Simulation summary

| compound | case | method | remark | result |
|---|---|---|---|---|
| bare TiN(100) surface | tris(acetylacetonato)rhodium adsorbed, A = 1.78 nm² per cell | rev-vdW-DF2//r2SCAN+rVV10 | not checked against measurements; crowded by its periodic images; the adsorbed molecule has a nearly broken bond | molecular E_ads, negative for exothermic adsorption -3.64 eV |
| clean Cu(111) surface | reaction C8H20NSi* + H2O → SiMe2(nBu)(NMe2) + OH* at a full inhibitor layer of butyl(dimethylamino)dimethylsilane (bound by SiMe2(nBu)(NMe2) → SiC8H20N* + ½ H2; 1.3 per nm²), 1.48 nm² supercell, gas pressure 10 Pa | transition-state theory on r2SCAN+rVV10 | this method missed its lab check on layers' densities and losses | log10(r_net / s⁻¹) per site at 150 °C, competing reactions neglected -7.2; log10(r_net / s⁻¹) per site at 250 °C, competing reactions neglected -5.6; log10(r_net / s⁻¹) per site at 350 °C, competing reactions neglected -4.5; log10(r_net / s⁻¹) per site at 450 °C, competing reactions neglected -3.7 |
| SiOCH, modeled as methylated amorphous SiO2 with 2.8 Si-CH3 and 1.4 OH per nm² | bis(N,N'-diisopropylacetamidinato)cobalt adsorbed on a full inhibitor layer of (dimethylamino)trimethylsilane (bound by SiMe3(NMe2) + H* → SiC3H9* + C2H7N; 0.7 per nm²), A = 1.45 nm² per cell | transition-state theory on r2SCAN+rVV10 | not checked against measurements; one patch of a glass that a learned potential made; the slab may have a lower form; with estimated vibrations | log10 of the rate constant for non-dissociative desorption in s⁻¹ at 150 °C 11.4 |
| clean tungsten-terminated WC(0001) | reaction HfCp(NMe2)3 → C11H22HfN3* + H* (by C-H scission; HfCp(NMe2)3 = (cyclopentadienyl)tris(dimethylamido)hafnium), 0.88 nm² supercell, gas pressure 10 Pa | transition-state theory on optB88-vdW//r2SCAN+rVV10 | r2SCAN+rVV10 missed its lab check on sticking probabilities; crowded by its periodic images | Arrhenius parameter Ea for the rate constant from the adsorbed state at 250 °C 0.47 eV; lg(k/s⁻¹) for the reaction starting from the adsorbed state, 250 °C 8.5; decadic logarithm of the reverse reaction rate constant, k in s⁻¹, at 250 °C -4.2; lg of the reactive collision probability at the surface at 250 °C 0.0 |
| amorphous HfO2 with 6.7 OH per nm² | reaction O-H* + HfCl4 → O-HfCl3* + HCl at a full inhibitor layer of imidazole (bound by imidazole + OH* → C3H3N2* + H2O; 3.3 per nm²), 1.19 nm² cell | r2SCAN+rVV10 | not checked against measurements; an unconfirmed saddle; one patch of a glass that a learned potential made | ETS relative to the separated reactants -1.02 eV; activation energy Ea referenced to the adsorbed state 1.12 eV; change in transition-state energy due to the inhibitor (inhibited − uninhibited, most favorable site on each) 0.63 eV |
| clean Ru(0001) surface | reaction [C4H9S]* + Ta(NtBu)(NMe2)3 → NMe2* + [C4H9S]Ta(NtBu)(NMe2)2 (Ta(NtBu)(NMe2)3 = (tert-butylimido)tris(dimethylamido)tantalum) at a full inhibitor layer of butanethiol (bound by BuSH → C4H9S* + ½ H2; 5.7 per nm²), less one molecule per cell,, 1.57 nm² supercell, gas pressure 10 Pa | transition-state theory on optB88-vdW//r2SCAN+rVV10 | not checked against measurements; from a constrained structure, not a true saddle; with estimated vibrations | lg(k/s⁻¹) for the reaction starting from the adsorbed state, 250 °C -40.3 |
| clean Co(0001) surface | reaction Ru(EtCp)2 → Ru(EtCp)* + EtCp* (Ru(EtCp)2 = bis(ethylcyclopentadienyl)ruthenium) at a full inhibitor layer of butylphosphonic acid (bound by BuPO3H2 → PC4H10O3* + ½ H2; 5.4 per nm²), less one molecule per cell,, 1.47 nm² supercell, gas pressure 10 Pa | transition-state theory on r2SCAN+rVV10 | not checked against measurements; a surface atom is drawn up, over an unknown barrier; from a constrained structure, not a true saddle; the final products' energy is unknown; with estimated vibrations | log10(r_net / s⁻¹) per site at 150 °C, competing reactions neglected -60.3; log10(r_net / s⁻¹) per site at 250 °C, competing reactions neglected -49.0; log10(r_net / s⁻¹) per site at 350 °C, competing reactions neglected -41.3 |
| hydroxylated wurtzite ZnO(0001) (5.6 bridging OH/nm²) | reaction O-H* + Ru(dmbd)(CO)3 → O-Ru(CO)3(dmbd·H)* (Ru(dmbd)(CO)3 = tricarbonyl(2,3-dimethylbutadiene)ruthenium), 1.08 nm² supercell, gas pressure 10 Pa | transition-state theory on r2SCAN+rVV10 | this method missed its lab check on sticking probabilities; a lower path may exist; a lower, reacted state exists; the polar slab has an unscreened field; with estimated vibrations | log10 of the prefactor of the reaction from the adsorbed state in s⁻¹ at 250 °C 11.8; lg(k/s⁻¹) for the reaction starting from the adsorbed state, 250 °C -3.8 |
| clean NiSi(010) facet (space group No. 62 in the Pnma setting, shortest lattice vector b) | reaction [C4H9S]* + Hf(NMe2)4 → NMe2* + [C4H9S]Hf(NMe2)3 (Hf(NMe2)4 = tetrakis(dimethylamido)hafnium) at a full inhibitor layer of butanethiol (bound by BuSH → C4H9S* + H*; 4.4 per nm²), less one molecule per cell,, 1.13 nm² supercell, gas pressure 10 Pa | transition-state theory on rev-vdW-DF2//r2SCAN+rVV10 | not checked against measurements; from a constrained structure, not a true saddle; other bonds change too; the reference layer relaxed to a lower form; the slab has a lower form; with estimated vibrations | decadic logarithm of the reverse reaction rate constant, k in s⁻¹, at 250 °C -9.5 |
| clean W(110) surface | reaction Ru(tmm)(CO)3 → C7H5O3Ru* + H* (by C-H scission; Ru(tmm)(CO)3 = tricarbonyl(trimethylenemethane)ruthenium) at a full inhibitor layer of ethanol (bound by EtOH → C2H5O* + ½ H2; 6.7 per nm²), 1.48 nm² supercell, gas pressure 10 Pa | transition-state theory on rev-vdW-DF2//r2SCAN+rVV10 | not checked against measurements; assumes that the H is carried off; from a constrained structure, not a true saddle; the inhibitors move aside, over an unknown barrier; the top may be a constrained point on the way into the layer; with estimated vibrations | log10(r_net / s⁻¹) per site at 150 °C, competing reactions neglected -34.0; log10(r_net / s⁻¹) per site at 250 °C, competing reactions neglected -28.1; log10(r_net / s⁻¹) per site at 350 °C, competing reactions neglected -24.1 |
| amorphous WO3 surface bearing 4.1 OH groups per square nanometer, a model of the native oxide on W metal | reaction C4H10O3P* + H2 → BuPO3H2 + H* at a full inhibitor layer of butylphosphonic acid (bound by BuPO3H2 + OH* → PC4H10O3* + H2O; 1.4 per nm²), A = 1.46 nm² per cell | r2SCAN+rVV10 | one patch of a glass that a learned potential made | transition-state Bader charge of the reacting W atom 3.10 e |
| amorphous Al2O3 film surface with an areal OH density of 7.2/nm² | reaction Ru(acac)2(CO)2 → Ru(acac)2(CO)* + CO (Ru(acac)2(CO)2 = bis(acetylacetonato)dicarbonylruthenium), A = 2.22 nm² per cell | r2SCAN+rVV10 | an unconfirmed saddle; one patch of a glass that a learned potential made; the slab has a lower form | lower bound on the imaginary frequency of the transition state 101 cm^-1 |
| clean Mo(110) surface | reaction MoF6 → MoF4* + F* + F* at a full inhibitor layer of butylphosphonic acid (bound by BuPO3H2 → PC4H10O3* + ½ H2; 5.9 per nm²), 1.54 nm² supercell, gas pressure 10 Pa | transition-state theory on optB88-vdW//r2SCAN+rVV10 | not checked against measurements; a higher saddle may lie on the way; an inhibitor lifts off the surface, over an unknown barrier; each molecule is taken to wait as the bound ion; from a constrained structure, not a true saddle; includes a rearrangement of the surface; the adsorbed precursor is ionized, so this holds only at about one per cell; the inhibitors move aside, over an unknown barrier; the product can fall back, so it assumes a further step that takes 1 s; the top may be a constrained point on the way into the layer; with estimated vibrations | log10(r_net / s⁻¹) per site at 250 °C, competing reactions neglected -31.9; log10(r_net / s⁻¹) per site at 400 °C, competing reactions neglected -26.3; log10(r_net / s⁻¹) per site at 550 °C, competing reactions neglected -23.7 |
| amorphous Si3N4 with 4.3 NH2 and 4.3 NH per nm² | Mo(CO)6 adsorbed on a full inhibitor layer of octylphosphonic acid (bound by OctPO3H2 + NH2* → PC8H18O3* + NH3; 4.3 per nm²), 1.16 nm² cell | transition-state theory on ωB97M-V//r2SCAN+rVV10 | not checked against measurements; one patch of a glass that a learned potential made; the slab has a lower form; with estimated vibrations | Arrhenius desorption activation energy of the intact molecule at 250 °C 0.42 eV; log10 of the rate constant for non-dissociative desorption in s⁻¹ at 150 °C 11.4; log10 of the rate constant for non-dissociative desorption in s⁻¹ at 250 °C 12.3; log10 of the rate constant for non-dissociative desorption in s⁻¹ at 350 °C 13.0 |
| amorphous MoO3 with 4.1 OH per nm² (a model of molybdenum's native oxide) | dimethylbis(methylcyclopentadienyl)hafnium adsorbed, 1.46 nm² cell | r2SCAN+rVV10 | one patch of a glass that a learned potential made | minimum C(molecule)–H(surface) distance 2.36 angstrom; Bader charge of the adsorbate 0.14 e |
| amorphous TiO2 with 4.1 OH per nm², carrying the product of O-H* + Ru(acac)3 → O-Ru(acac)2* + Hacac | reaction Ru(acac)2* + H2 → RuH(acac)* + Hacac, 1.46 nm² cell | optB88-vdW//r2SCAN+rVV10 | not checked against measurements; one patch of a glass that a learned potential made; the precursor's own reaction is doubtful | reaction energy from the separated reactants to the adsorbed products 0.90 eV; reaction energy including product desorption, relative to the separated reactants 1.44 eV; desorption energy of the gaseous by-product 0.54 eV |